DFT results

Experiment gives Na3PO4 (tetragonal, P-421c) a formation enthalpy of -1917 kJ/mol (298 K). Within r2SCAN, Na<sub>3</sub>PO<sub>4</sub> (I-42m) is found to have a formation enthalpy of -2.33 eV atom⁻¹. NiSe (F-43m) was studied in LDA (remark: doubtful: it includes the strain energy of another functional's geometry), where its E − E(P4/nmm) equals 50.63 meV per atom. Within PBEsol, L12 TaIr<sub>3</sub> is found to have a computed E<sub>gap</sub> of 0.00 eV. Within LDA, ordered In<sub>0.5</sub>Sc<sub>0.5</sub>N (P3m1) (remark: doubtful) is found to have a direction-averaged hole mass m<sub>h</sub> (harmonic mean) of 0.645 m0. Within r2SCAN, Zr<sub>5</sub>CN<sub>4</sub> (R-3m) (at 6 gigapascals) is found to have a density of states within about 0.2 eV of the Fermi energy of 0.306 states/eV per atom. Within MACE-MPA-0 (machine-learned potential), Sr<sub>2</sub>HfTiO<sub>6</sub> (Pmm2) (-3% biaxial strain parallel to (001)) is found to have an average volume per atom of 13.2 Å^3/atom. Ge<sub>4</sub>S<sub>2</sub>SeTe (Pm) was studied in LDA (VWN), where its direction-averaged hole mass m<sub>h</sub> (harmonic mean) equals 0.298 m0. PdNi<sub>3</sub>Ge<sub>4</sub> (Pm) (at 15 gigapascals) was studied in PBEsol, where its Fermi-level density of states equals 0.241 states/eV per atom. Within GLLB-SC, an isolated sheet of BiAsSe<sub>2</sub>Te is found to have a computed E<sub>gap</sub> of 1.48 eV. Ba<sub>2</sub>H<sub>6</sub>CoO<sub>6</sub> (P2<sub>1</sub>/c) (+2.4% biaxial strain parallel to (010)) was studied in PBE, where its magnetization M equals 0.20 Bohr magnetons per atom. Within PBEsol, Fe<sub>5</sub>Co<sub>3</sub>Ni<sub>2</sub> (Cmmm) is found to have a density of states within about 0.2 eV of the Fermi energy of 1.094 states/eV per atom, a DOS spin polarization near E<sub>F</sub> of -44.36 % and a maximum site-projected spin moment of 2.516 μB. Within PBE, Ca<sub>4</sub>ZnO<sub>5</sub> (I4/mmm) (+1.6% strain along [001], no Poisson relaxation) (remark: doubtful) is found to have a direction-averaged hole mass m<sub>h</sub> (harmonic mean) of 1.107 m0.